According to r2SCAN, NaCuNb2S4 [P-6m2] has a cell volume per atom of 17.2 Å^3/atom.